Simulation summary

CaScAu4Al2 in R-3m, neutral Sc-on-Ca antisite, 32-atom cell, from the pure elements | r²SCAN | formation energy -0.06 eV
AuPd2Se3 in P-3m1, neutral point defect V_Au, relative to the pure elements, supercell of 36 atoms | TM (remark: doubtful: it includes the strain energy of another functional's geometry) | formation energy 0.43 eV
orthorhombic SrGe2, neutral point defect V_Ge (site 2 of 3), 24-atom cell, Ge-rich growth conditions | HSE | formation energy 1.16 eV
TiZr2HfO8 in C2/m, neutral point defect V_Zr, relative to the pure elements, supercell of 36 atoms | MACE-MPA-0+D3(BJ) (machine-learned potential) | formation energy 14.52 eV
NiTiGe in P4/nmm, neutral point defect Ti_Ni, relative to the pure elements, supercell of 24 atoms | r2SCAN+rVV10 | formation energy 0.77 eV
NiTiSi4 in C2/m, neutral point defect V_Si (next to 4 Ni and 6 Si), relative to the pure elements, supercell of 36 atoms | LDA (remark: doubtful: it includes the strain energy of another functional's geometry) | formation energy 1.38 eV
ScNi4Zn in F-43m, neutral Ni vacancy, 24-atom cell, from the pure elements | AM05 (remark: doubtful: it includes the strain energy of another functional's geometry) | formation energy 1.75 eV
AlGa3Ca in I4mm, neutral point defect V_Al, relative to the pure elements, supercell of 25 atoms | GGA-PBEsol | formation energy 0.31 eV
Ti5In6 in Immm, neutral Ti vacancy (site 3 of 3), 33-atom cell, Ti-rich | GGA-PBEsol | formation energy 1.54 eV
Nb5Ge3 in P63/mcm, neutral point defect V_Nb (8-fold site), 32-atom cell, Ge-rich growth conditions | r²SCAN | formation energy 0.73 eV
NiAg8In5 in Pm, neutral Ni-on-Ag antisite (site 7 of 8), 28-atom cell, from the pure elements | SevenNet-l3i5 (machine-learned potential) | formation energy 0.10 eV
SnGa2Mg3O8 in Cm, neutral point defect V_O (site 2 of 8), relative to the pure elements, supercell of 28 atoms | MACE-MPA-0 (machine-learned potential) | formation energy 4.90 eV
Ni2CuAl3 in P21/m, neutral Al-on-Ni antisite (site 1 of 2), 24-atom cell, from the pure elements | vdW-DF2 (remark: doubtful: it includes the strain energy of another functional's geometry) | formation energy 2.53 eV
Co7Zr4Ge3Si3 in R3m, neutral point defect Co_Zr (13-fold site), relative to the pure elements, supercell of 34 atoms | r²SCAN | formation energy 2.59 eV
VHfS2Se2, neutral point defect v_S (next to 1 Hf and 2 V) in a sheet, relative to the pure elements, supercell of 36 atoms | optPBE-vdW (remark: doubtful: it includes the strain energy of another functional's geometry) | formation energy 1.65 eV
AlTiN in I-4m2, neutral point defect Ti_Al, relative to the pure elements, supercell of 30 atoms | r²SCAN | formation energy -1.99 eV